When the aqueous [Fe(C6H5N3)2(H2O)4]³⁺ ion (octahedral, sextet, ligand bound by 2 ring N, protonated at ring N ×2; ligand, in any protonation state: benzotriazole) is calculated with ωB97M-V/SMD//B3LYP-D4 with no outer waters, the IAO charge on Fe is 1.96 e, the mean intrinsic atomic orbital charge per benzotriazole ligand is 0.22 e, the average IAO charge per water ligand is 0.15 e, the intrinsic atomic orbital (IAO) charge of the most positive hydrogen is 0.458 e and the spin population on Fe is 4.38.